Calculations on CF2/TaC(100), clean surface (molecularly adsorbed at 0.78 per nm²) with rev-vdW-DF2 (remark: at best metastable, as a reacted form is lower in r2SCAN+rVV10) yield a shortest adsorbate–surface C–Ta distance of 2.15 angstrom.